Simulation summary

Mg segregated at the Σ5 (210)[001] symmetric tilt grain boundary in fcc Al, most open Al substitutional site, solute coverage 1/0.89 nm⁻² | r2SCAN (remark: this method missed its lab check) | impurity segregation energy with respect to the substitutional position in bulk Al (negative = attractive): -0.41 eV